Computed values

With HSE06 on r2SCAN geometries, we obtain for an O vacancy holding one H (charge 0; as H on metal; the missing O was bonded to 2 In, 1 Ga and 1 Zn; nearest metals Zn at 1.6 Å, In at 2.1 Å, In at 2.7 Å, Ga at 3.2 Å and Zn at 3.5 Å) in amorphous InGaZnO4 with a low mass density of 5.53 g cm⁻³ (remark: not checked against measurements; a learned potential made the glass; this form is never the stable one in HSE06) a standard deviation of the full EPR spectrum due to In, Ga and H hyperfine splittings of 541.1 mT, a standard deviation of the full EPR spectrum due to In, Ga and H hyperfine splittings excluding the largest-contributing nucleus of 29.8 mT and a spin-density participation ratio normalised to a cell of about 170 atoms of 0.031. Calculations on B hopping between interstitial positions in Ru (P63/mmc) (along the [001] axis of most rapid transport, exposed to B2H6 and H2 at 1 bar each, treated as a dilute solid solution with no compound precipitation) with r2SCAN + harmonic transition-state theory (remark: this method missed its lab check on diffusivities) yield a log10 P (permeability in atoms/m/s, T = 100 °C) of -8.1. Calculations on an ordered monolayer of the alcohol C4H10O (R-OH → RO* + H*, R = butyl, H* on a surface anion) on adsorbate-free α-Al2O3(0001) (coverage 2.56 molecules nm⁻², 1 per surface cell) with rev-vdW-DF2 (remark: this kind of calculation missed its lab check) yield a height of the monolayer's topmost atom above that of the uncoated surface, excluding hydrogen atoms of 3.4 Å. With r2SCAN+rVV10, we obtain for the reaction SiH4(g) + Cl* → H* + SiH3Cl(g) (exchange with a surface group; the two bonds swap partners) at a surface Si atom on Cl-terminated Si(001)-(2×1) under +3.0% in-plane strain (surface cell area 2.51 nm²) a bond distance of the new H-Si bond in the product state of 1.49 Å. With DD-r2SCAN, we obtain for interstitial Pt in α-quartz SiO2 (P3221) (net spin 1 μB at charge +1 and 0 μB at charge 0) a total mass-weighted distortion ΔQ (+1/0) of 9.24 amu^½ Å and a ΔR_max between charge states +1 and 0 of 0.44 Å. With DD-r2SCAN, we obtain for Si replacing Hf in monoclinic HfO2 (P21/c) (overall spin moment 0 μB when the defect charge is 0, 1 μB when it is -1, metastable arrangement when it is 0) (remark: one vibration describes it poorly; from an extrapolated curve; such values missed their lab check) a Huang–Rhys factor on the q = -1 potential energy surface, starting from the q = 0 structure of 89. With TASK, we obtain for V_O near the a-Al2O3/a-InGa3Zn2O8 interface (0.7 Å from interface 1 in a-Al2O3, coordinated by 3 Al) (remark: one site in one model; one charge is only metastable; a lower structure may be missing; the same calculation in HSE06 missed its lab check) a (+2/+1) charge transition level above the VBM of amorphous InGa3Zn2O8 of 3.72 eV and a (+2/0) charge transition level above the VBM of amorphous InGa3Zn2O8 of 3.24 eV.